hexagonal LuIrAl (P-62m, hexagonal) / PET-OMAD-S (machine-learned potential) / minimum optical phonon frequency ω_min at the Γ point (imaginary modes negative) 75.05 cm⁻¹
rhombohedral Y3ScO6 (R-3, rhombohedral), under uniaxial strain of +4.5% in the [0001] direction / HSE06 / lattice parameter a 9.291 Å / cell length c 11.45 Å / density ρ 4.745 g/cm3 / average nearest-neighbour interatomic distance 2.161 Å / minimum first-shell distance around O 2.121 Å / maximum first-shell bond length around oxygen 2.379 Å
tetragonal rubidium cobalt fluoride (P4/mmm, tetragonal) / SCAN / net magnetization 0.00 μ_B/atom
Cd4S2SeTe (I-42m) / HSE06 / computed Eg 1.62 eV